With r²SCAN+SOC, we obtain for a (010)-oriented WMoSi4 surface [Cmmm] (11.7 Å film) (remark: doubtful: it includes the strain energy of another functional's geometry) a specific surface energy of 2.61 J/m^2.
With PBEsol, we obtain for I_{Se} in a sheet of Al2SeS (1 in 9) (remark: doubtful) an electron work function of 4.21 eV.
With PBE, we obtain for P substituting for Se in a sheet of WSe2 (under +1% of biaxial strain in its plane, 1 in 24) a length of lattice vector a of 3.355 Å, a height difference Δz between the highest and lowest atoms of 3.402 Å, a mean dopant–neighbour distance over the 3 closest atoms of 2.451 Å and a relative variation of the area per atom of 0.000 %.
Calculations on NaNbSeS [P-6m2] with LDA yield a mean atomic volume of 18.1 Å³ per atom.
With PBE, we obtain for ZrTi3O8 [Cmmm] a computed E_g (direct) of 2.071 eV.
Calculations on Sr2TiSnO6 [Fm-3m] with PET-MAD-S 1.6 (machine-learned potential) (remark: doubtful: the cell and its end members may not have kept one structure) yield an alloy formation enthalpy from the Pm-3m parent compounds SrTiO3 and SrSnO3 of -4.898 meV per atom.
Experiment gives SnS2 (P-3m1) an ionisation energy of 6.44 eV (single crystal, 300 K, slight surface contamination, possible band bending, XPS). With HSE06@PBE, we obtain for the (110) surface plane of SnS2 (stannic sulfide) [I-42d] (12.2 Å film) an ionization potential (IP) of 7.24 eV.
With BLYP, we obtain for SnGeSi18 [Cm] a hole effective mass (harmonic mean over directions) of 0.237 m0.
With HSE06, we obtain for the (110) surface of LaOBiTe2 [P4/nmm] (8.5 Å film) a computed band gap of 0.91 eV.
With PET-OMAD-S (machine-learned potential), we obtain for In_{Ga}^0 in In3GaPSb3 [Amm2] (32-atom cell, from the pure elements) a defect formation enthalpy ΔH_f of 0.21 eV.
With PBEsol, we obtain for a (100)-oriented Ti2SiGe surface [C2/m] (4.4 Å film) a mean nearest-neighbor separation of 2.610 Å, a film thickness (nucleus to nucleus) of 2.189 Å and a shortest interatomic contact of 2.590 Å.
With HSE06@PBE, we obtain for the (11-20) surface of GaAl3N4 [P3m1] (7.9 Å film) an ionization potential (IP) of 6.54 eV.
Calculations on a (010)-oriented BaScGa8 surface [C2/m] (4.6 Å film) with PBEsol yield a specific surface energy of 0.72 J/m^2.
Calculations on a sheet of 3R-MoSe2 [R3m] (3 layers) with r²SCAN+rVV10 (remark: doubtful) yield an ionization potential (IP) of 5.06 eV.
With PBE, we obtain for the (100) surface of TiSiO4 [Pmn21] (4.2 Å film) a specific surface energy of 1.71 J/m^2.
Calculations on Pb2Sn2Se3S [I4/mmm] with HSE06 (remark: doubtful: it includes the strain energy of another functional's geometry) yield an alloy formation enthalpy from the Pmm2 parent compounds PbSnS2 and PbSnSe2 of 3.491 meV per atom.